Computed values

With r²SCAN on HSE06 geometries, we obtain for C on Ge's site next to a vacancy of Ge in diamond-cubic Ge (Fd-3m) (at the measured lattice, charge -1, spin 1/2, about Cs symmetry, nucleus: Ge with 4 Ge at 2.45 Å, 6.42 Å from the atom with the most spin, mean of 2 alike) (remark: sensitive to the k-mesh; the isotropic part lacks core polarization) an isotropic ⁷³Ge hyperfine coupling a of -2.17 MHz and an axial ⁷³Ge hyperfine coupling b (A∥ = a + 2b) of -0.63 MHz.